Simulation summary

1. Ti2AgAl3 in R-3m: LDA (remark: doubtful: it includes the strain energy of another functional's geometry) formation energy per atom -0.29 eV per atom
2. Y2Si3 in Imm2: rSCAN atomic volume 21.4 A^3/atom
3. Zn8S6TeSe in Pm: GW (G₀W₀@r²SCAN) theoretical minimum direct band gap 3.153 eV
4. CaMg2AsP in P-3m1, superlattice, 2/2 stacking: r²SCAN direction-averaged lattice contribution to the thermal conductivity at 300 K 6.007 W/mK, κL (⊥ c, 300 K) 6.910 W/mK, lattice thermal conductivity κL along c at 300 K 4.200 W/mK, average lattice thermal conductivity of the isotopically pure crystal at 300 K 6.106 W/mK
5. Hg2GeSiAs4 in I-42m: BEEF-vdW atomic volume 26.7 A^3/atom
6. NiRh3Si8 in Pm-3m: GGA-PBEsol electronic DOS in a window of about ±0.4 eV centered on the Fermi energy 0.249 states/eV per atom, highest zone-center phonon frequency of the computed cell 398.4 cm-1
7. CaPbF6 in Fm-3m, P = 2 GPa: GGA-PBEsol atomic volume 19.3 A^3/atom
8. 2H-WTe2: LDA (VWN) theoretical VBM–CBM gap 0.85 eV [experiment: WTe2 (1T'): band gap = 0.06 eV (monolayer, film, epitaxial, approximate, spin-orbit gap, STS and ARPES)]
9. vacancy-ordered double perovskite Rb2PbCl6 in Fm-3m, on the lattice of Rb2PoCl6: GGA-PBEsol (remark: without LO-TO splitting) highest Γ-point phonon frequency 267 cm-1
10. Sr2MgSe3 in Immm, in the Ca2MgSe3 lattice: r²SCAN 50th-percentile optical transition energy 6.647 eV
11. Cr2Ni3AuPd2 in Fmmm: GGA-PBEsol avg. distance from Ni to its 12 NNs 2.632 Å
12. Sn4Pb in I4/m: r²SCAN+rVV10 (remark: doubtful: it includes the strain energy of another functional's geometry) formation energy per atom 0.14 eV per atom
13. In6Si5 in R-3c: LDA (remark: doubtful: it includes the strain energy of another functional's geometry) formation energy per atom 0.27 eV per atom
14. Nb2SnS2Se4 in P3m1: r²SCAN+D3(BJ) atomic volume 22.4 A^3/atom
15. GaBNAs in Amm2: vdW-DF electron effective mass 0.62 m_0
16. Mg2SiO4 in I-42d, P = 6 GPa: DD-r²SCANH theoretical minimum direct band gap 9.543 eV [experiment: Mg2SiO4 (forsterite, Pnma) at ambient pressure: band gap = 7.8 eV]